First-principles data

4H-SiC (space group P63mc), Mg on Si's site, 4H polytype, charge +1, spin 3/2, on the quasi-cubic site of Si, about C3v symmetry, nucleus: Si with 4 C at 1.86 to 1.88 Å, 1.86 Å from the atom with the most spin, mean of 6 alike
functional: HSE06 hybrid DFT
remark: the isotropic part lacks core polarization
²⁹Si A-tensor principal component of least magnitude: 8.89 MHz
²⁹Si hyperfine parameter A2 (principal values ordered by magnitude): 9.91 MHz
silicon-29 hyperfine interaction along the principal axis of strongest coupling: 10.2 MHz

β-Si3N4 (space group P63/m), interstitial Ta, charge +1, spin 1, about S6 symmetry, nucleus: Si with 4 N at 1.71 to 1.77 Å, 2.82 Å from the atom with the most spin, mean of 6 alike
functional: HSE06 hybrid DFT
remark: the isotropic part lacks core polarization
²⁹Si A-tensor principal component of least magnitude: -0.24 MHz
²⁹Si hyperfine parameter A2 (principal values ordered by magnitude): 0.96 MHz
silicon-29 hyperfine interaction along the principal axis of strongest coupling: 1.46 MHz

c-silicon, substitutional platinum, charge +1, spin 1/2, about C3v symmetry, nucleus: Si with 4 Si at 2.35 to 2.37 Å, 6.04 Å from the atom with the most spin, mean of 3 alike
functional: HSE06 hybrid DFT
remark: the isotropic part lacks core polarization
²⁹Si A-tensor principal component of least magnitude: -16.9 MHz
²⁹Si hyperfine parameter A2 (principal values ordered by magnitude): -17.7 MHz
silicon-29 hyperfine interaction along the principal axis of strongest coupling: -33.0 MHz

sinoite (disilicon dinitride oxide), titanium at the silicon position, charge -2, spin 1, about C1 symmetry, nucleus: Si with 1 O at 1.64 Å and 3 N at 1.65 to 1.75 Å, 3.07 Å from the atom with the most spin
functional: HSE06 hybrid DFT
remark: this charge is never the stable one; the ground state is unsure; the isotropic part lacks core polarization
²⁹Si A-tensor principal component of least magnitude: -22.6 MHz
²⁹Si hyperfine parameter A2 (principal values ordered by magnitude): -23.1 MHz
silicon-29 hyperfine interaction along the principal axis of strongest coupling: -25.3 MHz

α-quartz SiO2 (space group P3221), Mg on Si's site next to N on O's site, charge -1, spin 1, about C1 symmetry, nucleus: Si with 3 O at 1.60 Å and 1 N at 1.76 Å, 1.76 Å from the atom with the most spin
functional: HSE06 hybrid DFT
remark: the isotropic part lacks core polarization
²⁹Si A-tensor principal component of least magnitude: 31.4 MHz
²⁹Si hyperfine parameter A2 (principal values ordered by magnitude): 33.3 MHz
silicon-29 hyperfine interaction along the principal axis of strongest coupling: 33.8 MHz

zinc-blende SiGe, copper at the silicon position, an ordered alloy, charge 0, spin 1/2, about Cs symmetry, nucleus: Si with 4 Ge at 2.40 to 2.41 Å, 2.4 Å from the atom with the most spin
functional: HSE06 hybrid DFT
remark: not the lowest state that a search found; not HSE06's ground state; probably depends on the cell's size; a mean over unlike nuclei or directions; sensitive to the k-mesh; the isotropic part lacks core polarization
²⁹Si A-tensor principal component of least magnitude: -4.30 MHz
²⁹Si hyperfine parameter A2 (principal values ordered by magnitude): -5.50 MHz
silicon-29 hyperfine interaction along the principal axis of strongest coupling: -18.0 MHz

HfSiO4 (space group I41/amd), interstitial H, charge 0, spin 1/2, about C2 symmetry, nucleus: Si with 4 O at 1.63 to 1.64 Å, 1.91 Å from the atom with the most spin, mean of 2 alike
functional: HSE06 hybrid DFT
remark: this charge is never the stable one; the isotropic part lacks core polarization
²⁹Si A-tensor principal component of least magnitude: 23.2 MHz
²⁹Si hyperfine parameter A2 (principal values ordered by magnitude): 27.7 MHz
silicon-29 hyperfine interaction along the principal axis of strongest coupling: 28.2 MHz